Compound	System	Method	Remark	Result
pristine anatase TiO2(101)	ordered monolayer of the carboxylic acid C12H25NO2 (R-COOH → RCOO* + H*, R = 11-aminoundecyl, H* on a surface anion), areal density 2.58 nm⁻², 1-molecule supercell	BEEF-vdW on rev-vdW-DF2 geometries	this kind of calculation missed its lab check; such changes were mostly too negative	coating-induced vacuum level shift without band bending -1.25 eV
bare Ir(111)	ordered monolayer of the thiol C11H24S (R-SH → RS* + ½ H2, R = undecyl), 4.49 molecules per nm², 2 per cell	r²SCAN+rVV10 on rev-vdW-DF2 geometries	this kind of calculation missed its lab check; such changes were mostly too negative	work function change upon coating -2.07 eV